DFT results

## amorphous InGaZnO₄ (a-InGaZnO₄), O atom (bonded to 1 In, 1 Ga and 2 Zn; 3.09 Å from the defect) at an O vacancy (charge 0; the missing O was bonded to 3 In; nearest metals In at 1.7 Å, In at 1.8 Å, In at 2.1 Å, Zn at 3.1 Å and In at 3.2 Å)
DFT-r2SCAN results
remark: not checked against measurements; a learned potential made the glass; with the core hole its sign may differ
initial-state O 1s core-level shift (CLS) from the mean O binding energy in the defect-free film: 0.36 eV
initial-state chemical shift of the O 1s XPS binding energy from the same atom's defect-free value: -0.02 eV